First-principles data

TaMnP [Pnma] / r2SCAN / density: 11.16 g/cm³ / energy above competing phases: -57 meV/atom / cohesive energy: 5.64 eV/atom / states at Fermi level: 0.49 per eV per atom
orthorhombic Bi$_2$Se$_3$ / r2SCAN+rVV10 / free path beyond which half of the heat is carried at 300 K by the Boltzmann equation in r2SCAN: 14.9 nm / mean lattice thermal conductivity with one isotope of each element at 300 K by the Boltzmann equation in r2SCAN: 0.92 W/(m K) / share of the heat-carrying phonons' scattering that is by four-phonon collisions at 300 K by the Boltzmann equation in r2SCAN: 7.7 % / lattice thermal conductivity in its best direction at 300 K by the Boltzmann equation in r2SCAN: 1.45 W/(m K)
KCu4As2 [R-3m] / rev-vdW-DF2 / formation energy: -0.18 eV/atom
O$_4$SiSr$_2$ [Imma, no. 74] / r2SCAN / volume: 14.4 Å³/atom
AlCNSi [Pmn2$_1$, no. 31] / r2SCAN / volume: 10.4 Å³/atom
O$_4$PdS [P4$_2$/m, no. 84] / r2SCAN / density: 4.09 g/cm³ / energy above competing phases: -52 meV/atom / cohesive energy: 4.14 eV/atom
As$_3$In$_4$S [I$\bar{4}$2m, no. 121] / anisotropic Eliashberg theory in r2SCAN / superconducting temperature by anisotropic Eliashberg theory in r2SCAN: 0.3 K
IrRbS$_2$ [R$\bar{3}$m, no. 166] / r2SCAN+rVV10 / binding energy of the indirect exciton with the ions' screening: 0.0563 eV / binding energy of the lowest exciton with the ions' screening: 0.0563 eV / radius of the lowest exciton with the ions' screening: 13.6 Å / phonon energy under which nine tenths of the ions' screening lies: 39 meV / share by which the ions weaken the binding of the lowest exciton, be it direct or indirect: 22 %